First-principles data

TiBi₂, (101)-oriented slab, ~9 Å thick, outermost Bi replaced by Pb
functional: mBEEF
vacuum work function: 4.1 eV

Au₇Sb₃ (space group C2/m)
functional: HSE06
remark: doubtful: it includes the strain energy of another functional's geometry
ΔEf: 0.1 eV atom⁻¹

La₂Rh₃Ge (space group P6₃/mmc), V_Ge⁰, vs. pure elements, 36 atoms/cell
functional: r2SCAN
formation energy E_f: 2.4 eV

Ga₃B₅N₄As₄ (space group Cm), Ga_As⁰ (site 4 of 4), 32-atom host supercell
functional: PBEsol
density of states N(E) averaged over approximately EF ± 0.4 eV: 0.068 states/eV per atom

Sc₆SbAs₃S₂ (space group P1̄), Nᵢ⁰, vs. pure elements, 36 atoms/cell
functional: r²SCAN+SOC
remark: doubtful: it includes the strain energy of another functional's geometry
formation energy E_f: 0.6 eV

Cr₃Co(001) surface (space group Cmcm), 6.0 Å thick layer
functional: r2SCAN
remark: doubtful
density of states N(E) averaged over approximately EF ± 0.2 eV: 0.896 states/eV per atom
near-EF spin polarization: 31.06 %
highest spin moment of any atom: 2.807 μB

PNO (space group I212121), neutral P vacancy, 48-atom cell
functional: r2SCAN
total magnetic moment per cell: 1 μB
highest spin moment of any atom: 0.245 μB

Hf₂ScNb₅C₈ (space group P1), pair in the close arrangement
functional: r2SCAN
shortest Sc···Sc pair distance d_min: 3.190 Å

Ca₃Pd₂Ga₃Ge(101̄0) surface (space group P6̄2m), 6.3 Å thick layer
functional: HSE12
computed bandgap: 0.0 eV

BaNiGa₂(112̄0) surface (space group R3̄m), 4.1 Å thick layer
functional: r²SCAN+SOC
vacuum work function: 3.1 eV

Rh₅In₆ (space group Immm)
functional: r2SCAN
ΔEf: -0.5 eV atom⁻¹

L12 FePd₃
functional: PBEsol+DMFT
maximum long-time d-shell magnetic moment in the paramagnetic phase: 2.989 μB
maximum equal-time d-shell moment: 3.098 μB